Calculated properties

At the transition-state theory on rev-vdW-DF2//r2SCAN+rVV10 level, the reaction O-H* + SiMe2Cl2 → O-SiMe2Cl* + HCl (SiMe2Cl2 = dichlorodimethylsilane) on amorphous SiO$_2$ with 4.1×10¹⁴ OH/cm² (1.45 nm² cell, gas at 10 Pa) (remark: this method missed its lab check on sticking probabilities; one patch of a glass that a learned potential made; the adsorbed and transition states count from slightly different forms of the surface; the reference surface relaxed to a lower form; the slab has a lower form) shows an Arrhenius activation energy for reaction from the adsorbed state (250 °C) of 1.02 eV and a log10 of the first-order rate constant for reaction of the adsorbed species, in s⁻¹, at 250 °C of 1.4. According to transition-state theory on r2SCAN+rVV10, the reaction HfCp(NMe2)3 → C11H22HfN3* + H* (by C-H scission; HfCp(NMe2)3 = (cyclopentadienyl)tris(dimethylamido)hafnium) at a full inhibitor layer of benzotriazole (bound by benzotriazole → C6H5N3*; 2.0 per nm²), less one molecule per cell, on clean (110) facet of W (1.48 nm² cell, gas at 10 Pa) (remark: not checked against measurements; with estimated vibrations) has an Arrhenius activation energy for reaction from the adsorbed state (250 °C) of 1.12 eV, a log10 of the prefactor of the reaction from the adsorbed state in s⁻¹ at 250 °C of 13.1, a log10 of the first-order rate constant for reaction of the adsorbed species, in s⁻¹, at 250 °C of 2.3, a log k$_b$ (base 10, backward reaction, s⁻¹) at 250 °C of 0.9 and a log10 of the fraction of impinging molecules that react at 250 °C of 0.0. At the transition-state theory on optB88-vdW//r2SCAN+rVV10 level, the reaction Hf(NMe2)4 → HfC8H24N4(H)* (in which the surface's O-H bond parts, with what it took from the surface in brackets; Hf(NMe2)4 = tetrakis(dimethylamido)hafnium) at a full inhibitor layer of hexanethiol (bound by HexSH + OH* → C6H13S* + H2O; 4.2 per nm²), less one molecule per cell, on amorphous HfO$_2$ with 6.7×10¹⁴ OH/cm² (1.19 nm² cell, gas at 10 Pa) (remark: not checked against measurements; from a constrained structure, not a true saddle; one patch of a glass that a learned potential made; the reference layer relaxed to a lower form; the top may be a constrained point on the way into the layer; with estimated vibrations) shows an Arrhenius activation energy for reaction from the adsorbed state (250 °C) of 0.42 eV, a log10 of the first-order rate constant for reaction of the adsorbed species, in s⁻¹, at 250 °C of 8.0, a log k$_b$ (base 10, backward reaction, s⁻¹) at 250 °C of 11.9 and a log10 of the forward turnover frequency in s⁻¹ at 250 °C, neglecting the reverse reaction of 2.1. According to transition-state theory on optB88-vdW//r2SCAN+rVV10, the reaction EtOH → C2H5O* + H* (by C-H scission; EtOH = ethanol) on clean (0001) facet of Ru (1.01 nm² cell, gas at 10 Pa) (remark: r2SCAN+rVV10 missed its lab check on sticking probabilities) has an Arrhenius activation energy for reaction from the adsorbed state (250 °C) of 0.57 eV, a log10 of the first-order rate constant for reaction of the adsorbed species, in s⁻¹, at 250 °C of 6.5, a log k$_b$ (base 10, backward reaction, s⁻¹) at 250 °C of 6.2 and a log10 of the fraction of impinging molecules that react at 250 °C of -2.5. At the transition-state theory on ωB97M-V//r2SCAN+rVV10 level, the reaction O-H* + AlMe3 → O-AlMe2* + CH4 (AlMe3 = trimethylaluminium) at a full inhibitor layer of (dimethylamino)trimethylsilane (bound by SiMe3(NMe2) + H* → SiC3H9* + C2H7N; 2.7 per nm²), less one molecule per cell, on amorphous Al$_2$O$_3$ with 7.2×10¹⁴ OH/cm² (1.11 nm² cell, gas at 10 Pa) (remark: not checked against measurements; one patch of a glass that a learned potential made; the slab has a lower form; with estimated vibrations) shows an Arrhenius activation energy for reaction from the adsorbed state (250 °C) of 0.29 eV, a log10 of the first-order rate constant for reaction of the adsorbed species, in s⁻¹, at 250 °C of 10.3, a log k$_b$ (base 10, backward reaction, s⁻¹) at 250 °C of -8.6, an E$_a$,des of the gaseous product at 250 °C (Arrhenius) of 0.16 eV, a log10 of the rate coefficient for desorption of the gaseous product in s⁻¹ at 250 °C of 11.6 and a log10 of the fraction of impinging molecules that react at 250 °C of 0.0. According to transition-state theory on HSE06-D3(BJ)//r2SCAN+rVV10, the reaction Mo(CO)6 → Mo(CO)5* + CO at a full inhibitor layer of trichloro(propyl)silane (bound by Si(nPr)Cl3 + H* → SiC3H7Cl2* + HCl; 2.6 per nm²) on amorphous Si$_3$N$_4$ surface with 4.3 NH$_2$ nm⁻² and 4.3 NH nm⁻² (1.16 nm² cell, gas at 10 Pa) (remark: not checked against measurements; its edge-sharing tetrahedra may be unusually reactive; one patch of a glass that a learned potential made; the slab has a lower form; with estimated vibrations) has an Arrhenius activation energy for reaction from the adsorbed state (250 °C) of 2.48 eV, a log10 of the first-order rate constant for reaction of the adsorbed species, in s⁻¹, at 250 °C of -11.6, a log k$_b$ (base 10, backward reaction, s⁻¹) at 250 °C of 4.0 and a log10 of the fraction of impinging molecules that react at 250 °C of -22.7. According to transition-state theory on optB88-vdW//r2SCAN+rVV10, the reaction [C5H7O2]* + Ru(tmm)(CO)3 → [C5H7O2]Ru(tmm)(CO)2* + CO (Ru(tmm)(CO)3 = tricarbonyl(trimethylenemethane)ruthenium) at a full inhibitor layer of acetylacetone (enol) (bound by Hacac → C5H7O2* + ½ H2; 3.4 per nm²), less one molecule per cell, on clean TiN(100) surface (1.78 nm² cell, gas at 10 Pa) (remark: not checked against measurements; a structure isn't fully relaxed; from a constrained structure, not a true saddle; its electronic state is in doubt; with estimated vibrations) has an Arrhenius activation energy for reaction from the adsorbed state (250 °C) of 2.28 eV and a log10 of the first-order rate constant for reaction of the adsorbed species, in s⁻¹, at 250 °C of -10.9.